MACE-MPA-0 (machine-learned potential) run on MnFeNi6 [P4/mmm], +2.4% uniaxial strain along [001] finished: volume = 11.4 Å^3/atom